First-principles data

Compound & Symmetry & Theory & Result \\
\hline
Cs4Rb3KBr8 & R-3m, No. 166 & r²SCAN+SOC & spin-orbit-induced spin splitting in the valence band 0.00 meV; valence-band linear Rashba/Dresselhaus spin-splitting coefficient 0.00 eV Å; spin splitting of the conduction band 0.00 meV; spin-splitting coefficient α_CB 0.00 eV Å \\
Sr2CuO4 & I4/mmm, No. 139 & DFT (r2SCAN) & elastic constant C11 226 GPa; elastic constant C12 63.7 GPa; elastic constant C13 70.1 GPa; elastic constant C33 231 GPa; elastic constant C44 57.2 GPa; elastic constant C66 64.6 GPa \\
Hf3Pt4Si4 & Immm, No. 71 & DFT (r2SCAN) & volume 16 Å3/atom \\
Sr2Rh4Ge3Sb & P-4m2, No. 115 & DFT (r2SCAN) & shortest Rh–Ge distance 2.51 Å; shortest Rh–Sb distance 2.58 Å; shortest Sr–Rh distance 3.32 Å \\